Computed values

r2SCAN gives triclinic Pt4PbSr4O11 in P-1, triclinic a bulk modulus K of 96 GPa.

r2SCAN gives orthorhombic Co2TiScSb2 in Pmn21, orthorhombic a bulk modulus K of 129 GPa.

r2SCAN gives trigonal RhPbTeO6 in P-31c, trigonal a bulk modulus K of 95 GPa.

r2SCAN predicts that tetragonal Al3InZn4Ba2 in P-4m2, tetragonal has a bulk modulus K of 51 GPa.